Simulation summary

ordered In0.25Ga0.5Al0.25As (space group I-4) was studied in PBEsol (remark: without LO-TO splitting), where its ω_max(Γ) equals 339 cm-1.
VFe4AlSi2 (space group R-3m) (-2.25% equibiaxial strain in (10-10), other strain components zero) was studied in SevenNet-l3i5 (machine-learned potential) (remark: without LO-TO splitting), where its ω_max(Γ) equals 386 cm-1.
Within PBEsol, PtAu2Zn (space group P4mm) (remark: without LO-TO splitting) is found to have an ω_max(Γ) of 204 cm-1.
Mg3LaAl8 (space group P3m1) was studied in PBEsol (remark: without LO-TO splitting), where its ω_max(Γ) equals 392 cm-1.
Within r2SCAN, MgAgBr3 (space group R-3) (on the lattice of MgAgCl3) (remark: without LO-TO splitting) is found to have an ω_max(Γ) of 329 cm-1.
Within r2SCAN, C49 titanium disilicide (remark: without LO-TO splitting) is found to have an ω_max(Γ) of 474 cm-1.
Within MACE-MPA-0 (machine-learned potential), MgCdInBi (space group Pmmm) (remark: doubtful: it relaxed to a cell whose proportions differ from the given one's by over 8%; without LO-TO splitting) is found to have an ω_max(Γ) of 153 cm-1.
Within HSEsol, hcp cobalt (space group P6_3/mmc) (remark: doubtful: the result may have an error that comes from the set-up or the analysis; without LO-TO splitting) is found to have an ω_max(Γ) of 102 cm-1.